formula & symmetry & observed & functional & superconducting temperature by anisotropic Eliashberg theory [K] \\
\hline
AgSe2 & Pnnm & - & anisotropic Eliashberg theory in PBEsol & 1.6 \\
Nb$_2$CdC & #166 & - & anisotropic Eliashberg theory in PBEsol & 0.3 \\
CaSn$_3$ & #221 & - & anisotropic Eliashberg theory in PBEsol & 0.1 \\
copper monoselenide (CuSe) & #216 & - & anisotropic Eliashberg theory in PBEsol & 1.6 \\
Sc$_2$N & #166 & - & anisotropic Eliashberg theory in PBEsol & 0.0 \\
CaRh2 & Fd-3m & superconducting temperature = 6.4 K (C15) & anisotropic Eliashberg theory in PBEsol & 16.0 \\
LiCaAl2Si2 & P63/mmc & - & anisotropic Eliashberg theory in PBEsol & 0.2 \\
Sc$_5$S$_4$ & #164 & - & anisotropic Eliashberg theory in PBEsol & 3.1 \\
La$_2$Al & #140 & - & anisotropic Eliashberg theory in PBEsol & 5.8 \\
MgNiAs & #216 & - & anisotropic Eliashberg theory in PBEsol & 0.6 \\
RbRh$_2$Sb$_2$ & #139 & - & anisotropic Eliashberg theory in PBEsol & 0.0 \\
thorium monoarsenide (ThAs) & #225 & - & anisotropic Eliashberg theory in PBEsol & 0.0 \\
ZrNbAs & #139 & - & anisotropic Eliashberg theory in PBEsol & 3.2 \\
TiAl3-type Pd$_3$Tl & - & - & anisotropic Eliashberg theory in PBEsol & 0.0 \\
ScHf3CN3 & Pm-3m & - & anisotropic Eliashberg theory in PBEsol & 0.7 \\
MgIr$_2$Al & #225 & - & anisotropic Eliashberg theory in PBEsol & 0.0 \\
Ni3Sn-type LaAl3 & P63/mmc & - & anisotropic Eliashberg theory in PBEsol & 0.0 \\
RaSr2Ca & P4/mmm & - & anisotropic Eliashberg theory in PBEsol & 0.0 \\
LaTh$_2$ & #164 & - & anisotropic Eliashberg theory in PBEsol & 6.5 \\
RaAc$_3$Bi$_4$ & #221 & - & anisotropic Eliashberg theory in PBEsol & 0.0 \\
LuTi$_3$H$_8$ & #221 & - & anisotropic Eliashberg theory in PBEsol & 0.0 \\
NbBeSi & #187 & - & anisotropic Eliashberg theory in PBEsol & 0.7 \\
LaPd2H2 & P6/mmm & - & anisotropic Eliashberg theory in PBEsol & 1.3 \\
tetragonal GeP & I4mm & - & anisotropic Eliashberg theory in PBEsol & 0.1 \\
Nb2GeH2 & I4/mmm & - & anisotropic Eliashberg theory in PBEsol & 4.9 \\
SrRu$_2$Sb$_2$ & #139 & - & anisotropic Eliashberg theory in PBEsol & 0.0 \\
LiCd & #221 & - & anisotropic Eliashberg theory in PBEsol & 0.5 \\
MoH & Fm-3m & - & anisotropic Eliashberg theory in PBEsol & 10.1 \\
PtZnGe & #216 & - & anisotropic Eliashberg theory in PBEsol & 4.9 \\
YPt$_5$Al$_2$ & #139 & - & anisotropic Eliashberg theory in PBEsol & 0.0 \\
Zr4CuGe & I422 & - & anisotropic Eliashberg theory in PBEsol & 4.1 \\
Mg2Cd & Cmcm & - & anisotropic Eliashberg theory in PBEsol & 0.0 \\